Calculated properties

PET-OMat-S (machine-learned potential) predicts that a neutral missing Ir atom (V_Ir) (site 2 of 2) in Ir₃Pt intermetallic (I4/mmm) (in the platinum-rich limit, using a cell of 32 atoms) has a defect formation energy of 1.17 eV.